First-principles data

SCAN run on GaAg2Rh (#123) (remark: doubtful: it includes the strain energy of another functional's geometry) finished: formation energy = -0.1 eV atom⁻¹
rev-vdW-DF2 run on AlZnY2 (#38) (remark: doubtful: it includes the strain energy of another functional's geometry) finished: formation energy = -0.4 eV atom⁻¹